W native oxide, modeled as a-WO3 with 4.1 OH/nm², reaction O-H* + Ru(PhEt)(Et-chd) → O-Ru(PhEt)(Et-chd·H)* (Ru(PhEt)(Et-chd) = (1-ethyl-1,4-cyclohexadiene)(ethylbenzene)ruthenium), 1.46 nm² cell; optB88-vdW//r2SCAN+rVV10 (remark: r2SCAN+rVV10 missed its lab check on barriers; a higher saddle may lie on the way; a lower path may exist; one patch of a glass that a learned potential made); transition-state energy (relative to the separated reactants): -0.19 eV
reaction Mo(N(CH3)2)4* → Mo(CH3NCH2)(N(CH3)2)3* + H* on Mo/N-terminated β-Mo2N(001); optB88-vdW//rev-vdW-DF2 (remark: the same calculation in rev-vdW-DF2 missed its lab check); activation barrier from the adsorbed reactant: 0.66 eV; energy of the transition state relative to the gas-phase reactant: -3.45 eV
wz-GaN, (0001) film at 0% biaxial strain; PBEsol (remark: the same calculation in r2SCAN+rVV10 missed its lab check); optical permittivity perpendicular to c: 5.84; optical permittivity along c: 6.03
gaseous Pd(CO)3, name: tricarbonylpalladium; binary-encounter-Bethe (BEB) theory on Hartree-Fock orbitals with an ωB97M-V threshold (remark: not checked against measurements; Hartree-Fock's electronic state may differ from DFT's); peak total electron-impact ionization cross section: 13.1 Å²; electron energy at the peak of the ionization cross section: 94 eV
layered hexagonal (held flat) GaN with La on 33.3% of the cation sites, clamped to the wurtzite phase's (0001) plane at +1% biaxial strain, one quasi-random Ga32La16N48 cell; PBEsol (remark: not checked against measurements); lattice constant a: 3.465 Å; lattice constant c: 5.798 Å
Si vacancy near the SiO2-covered polar faces of 4H-SiC, 0.7 Å into the 4H-SiC from interface 1, the Si face, (0001), of 4H-SiC against SiO2, at a site bonded to 3 C + 1 O; HSE06 (remark: one site in one model; not converged with the cell's size; this method missed its lab check); transition level above valence band of 4H-SiC (-2/-3): 2.83 eV; transition level below conduction band of 4H-SiC (-2/-3): 0.30 eV; transition level above valence band of amorphous SiO2 (-2/-3): 5.01 eV; transition level below conduction band of amorphous SiO2 (-2/-3): 2.46 eV
Ru(0001) (clean surface), reaction Ru(chd)(CO)3 → C9H7O3Ru* + H* (by C-H scission; Ru(chd)(CO)3 = tricarbonyl(1,3-cyclohexadiene)ruthenium) at a full inhibitor layer of 3-hexyne (bound by hexyne → C6H9* + ½ H2; 3.2 per nm²), less one molecule per cell,, 1.57 nm² cell; r2SCAN+rVV10; Bader charge of the reacting C atom at the transition state: -0.08 e; Bader charge of the reacting H atom at the transition state: -0.14 e
beta-Si3N4 [P63/m], As on Si's site, charge -2, spin 1/2, about C1 symmetry, nucleus: N with 3 Si at 1.72 to 1.75 Å, 3.06 Å from the atom with the most spin; HSE06 (remark: this charge is never the stable one); net p spin on the atom (in its PAW sphere): 0.021 electrons
the gas-phase dissociative electron attachment e⁻ + TiHF → TiH⁻ + F; CCSD(T)//ωB97X-D3(BJ) (remark: not checked against measurements); thermochemical threshold energy at 0 K: 5.66 eV
gaseous MgCp(SH), name: (cyclopentadienyl)(sulfanyl)magnesium; ωB97M-V//ωB97X-D3(BJ) (remark: not checked against measurements); vertical ionization energy: 8.94 eV; adiabatic ionization energy: 8.63 eV; adiabatic electron affinity: 0.18 eV; anion vertical detachment energy: 0.86 eV
bare Al(111) slab, O atom (in MoO2; bonded to Mo, and to 2 Al of the surface; one of 2 alike) of the adsorbed product of the step MoO2Cl* → MoO2* + Cl* (earlier: MoO2Cl2 dissociates at its bond to Cl), coverage 0.91 per nm²; PBEsol ΔSCF on r2SCAN+rVV10 geometries (remark: not checked against measurements; the product may have lower forms); core-level O 1s binding-energy shift (relative to O bonded to Mo in gaseous MoO2Cl2, after adding the adsorbate-free surface's work function): -4.01 eV
amorphous SiO2 with 4.1 OH/nm², reaction [C4H9O3P]H* + Hf(NEtMe)4 → [C4H9O3P]Hf(NEtMe)3* + HNEtMe (Hf(NEtMe)4 = tetrakis(ethylmethylamido)hafnium) at a full inhibitor layer of butylphosphonic acid (bound by BuPO3H2 + OH* → PC4H10O3* + H2O; 3.4 per nm²), 1.45 nm² cell, gas at 10 Pa; transition-state theory on r2SCAN+rVV10 (remark: not checked against measurements; a chelated product may be lower; from a constrained structure, not a true saddle; one patch of a glass that a learned potential made; the slab has a lower form; the top may be a constrained point on the way into the layer; with estimated vibrations); log10 of the reverse rate constant in s⁻¹ (250 °C): -2.6
cyclo[C(CHCH)CCHCHCH] adsorbed on Rh(211); rev-vdW-DF2; net Bader charge on the adsorbate: -0.63 e; work function change on adsorption (one adsorbate per 1.07 nm²): -0.64 eV; highest harmonic wavenumber of the adsorbate: 3077 cm-1
surface reaction CCC(ads) → C2(ads) + C(ads) on Ru/Si-terminated, CsCl-structured RuSi(110); harmonic transition-state theory on r2SCAN+rVV10//rev-vdW-DF2 (remark: the same calculation in rev-vdW-DF2 missed its lab check on barriers; the barrier may be too low, as DFT didn't follow the whole path); log10 of the forward rate constant in s⁻¹ (200 °C): -6.4; log10 of the forward rate constant in s⁻¹ (300 °C): -2.9; log10 of the forward rate constant in s⁻¹ (400 °C): -0.5; log10 of the backward rate constant in s⁻¹ (300 °C, per site at unit coverages): -0.5
Ge–Si oxidation by H2SO5(aq) in SiGe modeled as the Ge(SiH3)(OH)2-SiH3 cluster, 3 further explicit waters, etchant at 1 mol/L, its parts already together, multistep oxidation; r2SCAN-D4/SMD//B3LYP-D4 (remark: this method missed its lab check; a lower path may exist; ωB97M-V's barriers for Ge and SiGe are far above those from measured etch rates); Gibbs energy barrier at 25 °C (largest rise from the reactants or any minimum reached first): 51.3 kJ/mol; log10 of the Eyring rate per bond in s⁻¹ (25 °C, 1 mol/L of preassociated etchant): 3.8
amorphous InGaZnO4 generated with a cooling rate of 270 K/ps, In atom (bonded to 6 O; 2.21 Å from the defect) at an O vacancy holding one H (charge +1; as H on metal; the missing O was bonded to 1 In and 2 Zn; nearest metals Zn at 1.8 Å, In at 2.2 Å, Zn at 2.3 Å, In at 2.8 Å and Ga at 3.1 Å); r2SCAN (remark: not checked against measurements; a learned potential made the glass; includes a lasting rearrangement of the glass; without the cell's charged background, about 0.2 eV higher per unit of positive charge; with the core hole its sign may differ); initial-state In 1s binding-energy shift (relative to its element's mean in the defect-free film): 0.51 eV; initial-state In 1s binding-energy shift (relative to the same atom without the defect): 0.56 eV
4H-SiC [P63mc], B on C's site next to interstitial C, 4H polytype, charge 0, spin 1/2, on the quasi-cubic site of C, about Cs symmetry, nucleus: Si with 4 C at 1.91 to 1.94 Å, 2.49 Å from the atom with the most spin; HSE06 (remark: this charge is never the stable one; the isotropic part lacks core polarization); isotropic ²⁹Si hyperfine coupling a: 10.0 MHz; axial ²⁹Si hyperfine coupling b (A∥ = a + 2b): -2.83 MHz
rutile-phase TiO2 containing 2 Al in place of Ti and 1 vacant O site per 8 formula units, lowest arrangement found, (101) film strained 50% of the way to the lattice of RuO2, space group P1, the ideal rutile cell's axes; PBEsol on r2SCAN+rVV10 geometries (remark: not checked against measurements); mean Born effective charge of Al along a: 3.46 e; mean Born effective charge of Al along b: 3.43 e; mean Born effective charge of Al along c: 3.50 e; mean Born effective charge of Ti along a: 5.26 e; mean Born effective charge of Ti along b: 5.19 e; mean Born effective charge of Ti along c: 6.38 e
the gas-phase dissociation ClO → O + Cl; r2SCAN-D4//ωB97X-D3(BJ) (remark: not checked against measurements); bond dissociation energy at 0 K: 2.95 eV
gaseous InFBr, name: bromofluoroindium; ωB97X-D3(BJ); Hirshfeld charge on the In atom: 0.57 e; Hirshfeld charge on the F atom: -0.36 e; Hirshfeld charge on the Br atom: -0.21 e; Hirshfeld spin population on the In atom: 0.68; Hirshfeld spin population on the F atom: 0.10; Hirshfeld spin population on the Br atom: 0.21
gaseous WCp(CO)2, name: dicarbonyl(cyclopentadienyl)tungsten; ωB97M-V//ωB97X-D3(BJ) (remark: a ground state's spin is unsure); change in the cation's energy on relaxing from the neutral's geometry: -0.31 eV; change in the anion's energy on relaxing from the neutral's geometry: -0.14 eV
bare TiN(100), reaction [C2H3O2]* + Mo(PhEt)2 → [C2H3O2]Mo(PhEt)* + PhEt (Mo(PhEt)2 = bis(ethylbenzene)molybdenum) at a full inhibitor layer of acetic acid (bound by AcOH → C2H3O2* + ½ H2; 5.6 per nm²), less one molecule per cell,, 1.78 nm² cell; optB88-vdW//r2SCAN+rVV10 (remark: not checked against measurements); reaction energy (from the separated reactants to the adsorbed products): -1.46 eV; reaction energy (from the separated reactants to the separated products): -0.93 eV
the reaction (Cp)* → cyclo[CCHCHCHCH]* + H* on Si-terminated TaSi2(10-12); optB88-vdW//rev-vdW-DF2 (remark: the same calculation in rev-vdW-DF2 missed its lab check); activation barrier from the adsorbed reactant: 0.98 eV
gaseous MoBr4, 10 Pa in 100 Pa of N2; unimolecular rate theory on r2SCAN-D4//PBE0-D3(BJ) (remark: the same calculation in ωB97M-V missed its lab check on main-group rates); log10 of an upper bound on the total one-step unimolecular decomposition rate in s⁻¹ (100 °C): -25.2; log10 of an upper bound on the total one-step unimolecular decomposition rate in s⁻¹ (200 °C): -16.7; log10 of an upper bound on the total one-step unimolecular decomposition rate in s⁻¹ (300 °C): -11.4; log10 of an upper bound on the total one-step unimolecular decomposition rate in s⁻¹ (400 °C): -7.8; temperature at which an upper bound on the total one-step unimolecular decomposition rate reaches 0.01 s⁻¹: 680 °C